Calculated properties

ωB97X-D3(BJ) gives gaseous CrOBr3 (name: tribromooxochromium) a Hirshfeld charge of the chromium atom of 0.53 e, a Hirshfeld charge of the oxygen atom of -0.21 e, a lowest Br Hirshfeld atomic charge of -0.12 e, a maximum Hirshfeld partial charge among the Br atoms of -0.10 e, a Hirshfeld atomic spin population of chromium of 1.03 and a Hirshfeld atomic spin population of oxygen of -0.13. ωB97X-D3(BJ) gives gaseous Cr(CO)6⁺ (doublet, cation of: hexacarbonylchromium) a Hirshfeld charge of the chromium atom of 0.29 e, a Hirshfeld group charge per coordinated carbonyl of 0.12 e, a Hirshfeld atomic spin population of chromium of 0.85 and a Hirshfeld spin population on each CO ligand of 0.03.